Calculated properties

ωB97X-D3(BJ) gives the product complex of the gas-phase abstraction Ni(tmeda)Cl2 + Cl → Ni(CH3N(CH3)CH2CHN(CH3)CH3)Cl2 + HCl (doublet; tmeda: tetramethylethylenediamine) (remark: spin-contaminated) an interatomic distance R(C-H) for the bond cleaved during the reaction of 3.32 Å, a C-H Mayer bond order (bond broken by the reaction) of 0.00, a separation of the chlorine and hydrogen atoms between which the reaction forms a bond of 1.32 Å and a Mayer bond order of the new Cl–H bond made by the reaction of 0.86. ωB97X-D3(BJ) predicts that the product complex of the gas-phase abstraction Co(tmeda)Cl2 + OH → Co(CH3N(CH2)CH2CH2N(CH3)CH3)Cl2 + H2O (triplet; tmeda: tetramethylethylenediamine) (remark: spin-contaminated) has an interatomic distance R(C-H) for the bond cleaved during the reaction of 3.28 Å, a C-H Mayer bond order (bond broken by the reaction) of 0.00, a separation of the oxygen and hydrogen atoms between which the reaction forms a bond of 0.97 Å and a Mayer bond order of the new O–H bond made by the reaction of 0.94. ωB97X-D3(BJ) predicts that the gas-phase abstraction Pt(MeCp)(CH3)3 + CF3 → Pt(cyclo[C(CH2)CHCHCHCH])(CH3)3 + CHF3 has a r(C–H) of the reacting bond in the first reactant of 1.10 Å, a Mayer bond index for the C-H bond that reacts in the first reactant of 0.95, a Pt Hirshfeld charge (first reactant) of 0.49 e and a Hirshfeld charge of the reaction-site C atom in the first reactant of -0.11 e. ωB97X-D3(BJ) predicts that the product complex of the gas-phase abstraction Rh(MeCp)(chd) + F → Rh(cyclo[CH2CHCHCHCHCH])(MeCp) + HF (doublet; chd: 1,3-cyclohexadiene) has an interatomic distance R(C-H) for the bond cleaved during the reaction of 2.31 Å, a C-H Mayer bond order (bond broken by the reaction) of 0.03, a separation of the fluorine and hydrogen atoms between which the reaction forms a bond of 0.95 Å and a Mayer bond order of the new F–H bond made by the reaction of 0.89. PBE0-D3(BJ) predicts that gaseous CF2C(OH)CHC(CF3)OH has a r(C–H) of 1.08 Å, a shortest C-F distance of 1.310 Å and a length of the longest C-F bond of 1.34 Å. ωB97X-D3(BJ) gives the gas-phase oxidative addition Ru(PhEt) + CH4 → RuH(PhEt)(CH3) (PhEt: ethylbenzene) a carbon–hydrogen distance across the broken bond in the product of 2.37 Å, a Mayer bond order of the broken C-H bond in the product of 0.05, an interatomic distance R(Ru-C) of the newly created bond in the product of 2.05 Å, a Mayer bond order between the newly bonded Ru and C atoms in the product of 0.98, an interatomic distance R(Ru-H) of the newly created bond in the product of 1.60 Å and a Mayer bond order between the newly bonded Ru and H atoms in the product of 0.90. ωB97X-D3(BJ) gives the transition state of the gas-phase oxidative addition NbCp(CO)3 + CH4 → NbH(CH3)Cp(CO)3 (singlet path) a breaking C–H bond length of 1.64 Å, a MBO(C–H) for the breaking bond of 0.22, a r(Nb–C) for the bond being formed of 2.39 Å, a Mayer bond order of the forming Nb-C bond of 0.77, a r(Nb–H) for the bond being formed of 1.77 Å and a Mayer bond order of the forming Nb-H bond of 0.49. ωB97X-D3(BJ) gives the gas-phase abstraction Ru(Me-amd)2(CO)2 + CH3 → Ru(CH3NC(CH2)NCH3)(Me-amd)(CO)2 + CH4 (Me-amd: N,N'-dimethylacetamidinate) a r(C–H) of the reacting bond in the first reactant of 1.10 Å, a Mayer bond index for the C-H bond that reacts in the first reactant of 0.95, a Ru Hirshfeld charge (first reactant) of 0.42 e and a Hirshfeld charge of the reaction-site C atom in the first reactant of -0.10 e. ωB97X-D3(BJ) predicts that the gas-phase abstraction Ru(EtCp)(dmpd) + F → Ru(cyclo[C(CH2CH2)CHCHCHCH])(dmpd) + HF (dmpd: 2,4-dimethylpentadienyl) has a r(C–H) of the reacting bond in the first reactant of 1.10 Å, a Mayer bond index for the C-H bond that reacts in the first reactant of 0.97, a Ru Hirshfeld charge (first reactant) of 0.34 e and a Hirshfeld charge of the reaction-site C atom in the first reactant of -0.12 e. ωB97X-D3(BJ) predicts that the transition state of the gas-phase abstraction Pt(CH3)2(cod) + Br → Pt(cyclo[CH2CH2CHCHCH2CHCHCH])(CH3)2 + HBr (doublet path; cod: 1,5-cyclooctadiene) has a breaking C–H bond length of 1.46 Å, a MBO(C–H) for the breaking bond of 0.36, a r(Br–H) for the bond being formed of 1.59 Å and a Mayer bond order of the forming Br-H bond of 0.66. ωB97X-D3(BJ) predicts that the reactant complex of the gas-phase abstraction Ir(acac)3 + CH3 → Ir(CH3C(O)CHC(CH2)O)(acac)2 + CH4 (doublet; acac: acetylacetonate) has an interatomic distance R(C-H) for the bond cleaved during the reaction of 1.10 Å, a C-H Mayer bond order (bond broken by the reaction) of 0.95, a separation of the carbon and hydrogen atoms between which the reaction forms a bond of 2.97 Å and a Mayer bond order of the new C–H bond made by the reaction of 0.00. ωB97X-D3(BJ) gives the reactant adduct of the vapor-phase abstraction step Zn(CH3)2 + O → Zn(CH2)(CH3) + OH (triplet) (remark: a structure keeps a stray imaginary mode) an interatomic distance R(C-H) for the bond cleaved during the reaction of 1.09 Å, a C-H Mayer bond order (bond broken by the reaction) of 0.97, a separation of the oxygen and hydrogen atoms between which the reaction forms a bond of 2.85 Å and a Mayer bond order of the new O–H bond made by the reaction of 0.00. ωB97X-D3(BJ) gives the transition state of the gas-phase abstraction W((CH3)3CN)2(N(CH3)2)2 + H → W((CH3)3CN)2(CH3NCH2)(N(CH3)2) + H2 (doublet path) a breaking C–H bond length of 1.27 Å, a MBO(C–H) for the breaking bond of 0.61, a length of the forming H–H bond of 1.06 Å and a Mayer bond order of the nascent H–H bond of 0.35. ωB97X-D3(BJ) predicts that the gas-phase transition structure for abstraction by F from In(CH3)3, forming In(CH2)(CH3)2 and HF (doublet path) has a breaking C–H bond length of 1.47 Å, a MBO(C–H) for the breaking bond of 0.44, a r(F–H) for the bond being formed of 1.12 Å and a Mayer bond order of the forming F-H bond of 0.53. ωB97X-D3(BJ) gives the gas-phase abstraction Sc(Me-amd)Cp2 + OH → Sc(CH3NC(CH2)NCH3)Cp2 + H2O (Me-amd: N,N'-dimethylacetamidinate) a r(C–H) of the reacting bond in the first reactant of 1.10 Å, a Mayer bond index for the C-H bond that reacts in the first reactant of 0.94, a Sc Hirshfeld charge (first reactant) of 0.42 e and a Hirshfeld charge of the reaction-site C atom in the first reactant of -0.10 e. ωB97X-D3(BJ) predicts that the transition state of the gas-phase oxidative addition Ru(CH3)Cp(CO) + CH4 → RuH(CH3)2Cp(CO) (singlet path, step 2 of 2) has an interatomic distance R(C-H) for the bond cleaved during the reaction of 1.61 Å, a C-H Mayer bond order (bond broken by the reaction) of 0.26, a separation of the ruthenium and carbon atoms between which the reaction forms a bond of 2.19 Å, a Mayer bond order of the new Ru–C bond made by the reaction of 0.72, a separation of the ruthenium and hydrogen atoms between which the reaction forms a bond of 1.57 Å and a Mayer bond order of the new Ru–H bond made by the reaction of 0.65.